Calculated properties

Crystal; Symmetry; Case; Method; Density of states within about 0.2 eV of the Fermi level [states/eV per atom]; Mean Fermi velocity [10⁵ m/s]; Energy relative to the unstrained cell [meV/atom]; Uniaxial stress, positive in tension [GPa]
NiCu₂Al; R-3m, rhombohedral; uniaxial strain ε = +2.25% along [0001]; TPSS; 0.612; 4.505; 3.893; 5.071